DFT results

(CH3)3CNH(ads) on Mo3Si(110) with Si termination; rev-vdW-DF2; shortest bond from adsorbate N to surface Si: 1.83 Å; shortest bond from adsorbate N to surface Mo: 2.35 Å; longest C-C bond length within the adsorbate: 1.54 Å; C-N bond length within the adsorbate: 1.51 Å
SiHN(CH3)2 adsorbed on Si-terminated MnP-type RhSi(011) (axes b < a < c); rev-vdW-DF2; shortest bond from adsorbate N to surface Si: 1.96 Å; shortest bond from adsorbate Si to surface Rh: 2.33 Å; shortest bond from adsorbate Si to surface Si: 2.83 Å; C-N bond length within the adsorbate: 1.49 Å; N-Si bond length within the adsorbate: 1.93 Å; Si-H bond length within the adsorbate: 1.50 Å
pyridine adsorbed on bare CoSi2(111), ending in a Si-Co-Si trilayer, coverage 0.91 per nm², intact; rev-vdW-DF2; shortest bond from adsorbate N to surface Si: 1.94 Å
SiI3OCH(CH2N(CH3)2)(CH3) on the NiSi(111) surface terminated by both Ni and Si; rev-vdW-DF2; shortest bond from adsorbate N to surface Si: 2.08 Å; shortest bond from adsorbate I to surface Si: 3.01 Å; C-C bond length within the adsorbate: 1.52 Å; longest C-N bond length within the adsorbate: 1.51 Å; C-O bond length within the adsorbate: 1.45 Å; O-Si bond length within the adsorbate: 1.64 Å